First-principles data

When the point defect Pt_Al in InAl7N8 in Cm (ordered alloy, Wyckoff position 2a, coordinated by 4 N at an average distance of 1.91 Å) is calculated with DD-RSH-CAM, the nearest-neighbour distance dNN of Pt (neighbour: N), charge -3 is 2.08 angstrom and the off-centre displacement of the Pt atom at charge -3 is 0.74 angstrom.